Formula  Symmetry  System  Functional  Result
rhombohedral sodium nitride NaN3  R-3m  -  HSE06 hybrid DFT  calculated band gap E_g 5.3 eV
Mo2Fe2GeSi  Pmc21  -  r2SCAN meta-GGA  modulus of rigidity 88 GPa; Young's modulus 229 GPa
tetragonal tantalum iridium silicide Ta2Ir5Si  I4/mmm  -  r2SCAN meta-GGA  density 18.70 g cm⁻³; E_hull (compound itself excluded from the hull) 110 meV atom⁻¹; E_coh 7.70 eV per atom; D(E_F) 0.49 per eV per atom
HfIrSiTe6  P2/m  -  r²SCAN+rVV10  V/N 30 Å3/atom
triclinic cesium titanium oxide Cs31Ti8O31  P1  -  r²SCAN+U  V/N 26 Å3/atom
triclinic MgTi8OsCuTe  P-1  -  a learned potential, on a structure that the potential relaxed and DFT didn't  MLIP-relaxed volume (no DFT relaxation) 16.69 Å3/atom; energy of formation ΔE_f from a machine-learned interatomic potential at the geometry optimized with that potential rather than DFT -0.209 eV per atom; MLIP energy above competing phases (MLIP-relaxed structure, no DFT relaxation) 116 meV atom⁻¹
monoclinic GeO2  C2/m  (2 0 -1) slab  r2SCAN meta-GGA  E_surf 0.3 J/m^2
orthorhombic YHfGe2N5  Pnma  -  r2SCAN meta-GGA  V/N 14 Å3/atom
triclinic SiAs2Se7  P1  -  r²SCAN+rVV10  V/N 29 Å3/atom
monoclinic cobalt germanide Co7Ge3  C2/m  -  r2SCAN meta-GGA  V/N 12 Å3/atom
HgAs2S4  P1  -  the RPA on a reaction (on r²SCAN's orbitals)  RPA energy release (−ΔE) for the O2 uptake reaction 4.04 eV per molecule
triclinic LiFe(SO4)F  P1  -  r²SCAN+U  calculated band gap E_g 3.2 eV
AgPdNbO4  Ama2  no spin  r2SCAN meta-GGA  heat of formation -1.6 eV per atom
orthorhombic yttrium iridium sulfide YIrS3  Pnma  -  r2SCAN meta-GGA  B_0 112 GPa
tetragonal Ti2MnFeRuCu  P4mm  -  r2SCAN meta-GGA  density 7.58 g cm⁻³; E_hull (compound itself excluded from the hull) 44 meV atom⁻¹; E_coh 4.93 eV per atom; D(E_F) 0.43 per eV per atom
Ta2WO8  Cm  -  r2SCAN meta-GGA  density 7.36 g cm⁻³; E_hull (compound itself excluded from the hull) 18 meV atom⁻¹; E_coh 7.03 eV per atom
SrI2  P42/mnm  -  r2SCAN meta-GGA  net spin moment 0.0 μB per atom
monoclinic MoGe3P5  P21/m  -  r²SCAN+rVV10  calculated band gap E_g 0.0 eV
orthorhombic PbMnGeO4  Pnma  -  r²SCAN+U+rVV10  V/N 14 Å3/atom
tetragonal Ti-Mn-In-Sn compound Ti4Mn2InSn  P-4m2  (1 1 1) slab  r2SCAN meta-GGA  E_surf 1.6 J/m^2
triclinic titanium vanadium oxide TiV3O8  P1  -  r²SCAN+U  largest site-resolved magnetic moment 0.81 μB; magnetisation μ_0M 0.25 T; FM stabilisation energy against the most favourable competing order 1 meV per magnetic atom
rhombohedral radium lanthanum tantalum oxide Ra2LaTaO6  R-3  -  HSE06 hybrid DFT  calculated lowest direct bandgap 5.06 eV; calculated band gap in the presence of spin-orbit coupling 5.03 eV
hexagonal GeN  P63/mmc  -  r2SCAN meta-GGA  density 5.31 g cm⁻³; E_hull (compound itself excluded from the hull) 214 meV atom⁻¹; E_coh 4.26 eV per atom
orthorhombic ordered TiGe0.5Si1.5  Pmmn  -  r2SCAN meta-GGA  heat of formation -0.5 eV per atom
Zn2Ru2O5  P-1  -  r2SCAN meta-GGA  calculated lowest direct bandgap 0.62 eV
triclinic GeTa2Te6  P-1  -  r²SCAN+rVV10  density 7.73 g cm⁻³; E_hull (compound itself excluded from the hull) 35 meV atom⁻¹; E_coh 4.28 eV per atom; D(E_F) 0.05 per eV per atom
orthorhombic nickel germanide Ni9Ge  Amm2  -  r2SCAN meta-GGA  density 9.29 g cm⁻³; E_hull (compound itself excluded from the hull) 59 meV atom⁻¹; E_coh 4.61 eV per atom; D(E_F) 1.45 per eV per atom
Zr18Nb5Mo3Co2  P-6m2  -  r2SCAN meta-GGA  net spin moment 0.0 μB per atom
cubic NaBaGeTaO6  F-43m  -  r2SCAN meta-GGA  B_0 197 GPa
monoclinic yttrium gallium oxide YGa3O6  C2/c  -  r2SCAN meta-GGA  density 5.68 g cm⁻³; E_hull (compound itself excluded from the hull) 36 meV atom⁻¹; E_coh 5.51 eV per atom
rhombohedral sodium calcium copper sulfide NaCa2CuS3  R3m  -  AFQMC on cohesion (against r²SCAN)  AFQMC correction to the cohesive energy -0.08 eV per atom
hexagonal Ni2SbTe  P-6m2  (20-21) slab, treated as non-magnetic  r2SCAN meta-GGA  E_surf 0.6 J/m^2